compound & space group & case & theory & remark & result \\
\hline
zinc blende silicon carbide & - & iron incorporated on the silicon sublattice (FeSi), 3C phase, defect charge 0, total spin 2, near-C3v symmetry & PBEsol on HSE06 geometries & may be spin-contaminated & net spin on all the C atoms 0.65 electrons; net spin on all the Fe atoms 2.98 electrons; net spin on all the Si atoms 0.38 electrons \\
C & Fd-3m, cubic & substitutional Mn, +1 charge state, spin-1, near-C_3v symmetry & PBEsol on HSE06 geometries & - & net spin on all the C atoms 0.06 electrons; net spin on all the Mn atoms 1.94 electrons \\
monoclinic HfO2 & P21/c & C on O's site next to Nb on Hf's site, charge +2, spin 1/2, on the O site with 3 Hf at a mean 2.08 Å, about C1 symmetry & PBEsol on HSE06 geometries & - & net spin on all the C atoms 0.57 electrons; net spin on all the Hf atoms 0.04 electrons; net spin on all the Nb atoms 0.10 electrons; net spin on all the O atoms 0.29 electrons \\